{"formula": "KRbCdCl2Br2", "sg": "Cmcm", "xc": "HSE06", "mixing energy relative to Rb2CdCl2Br2 and K2CdCl2Br2 in the I4/mmm structure [meV/atom]": 1.207}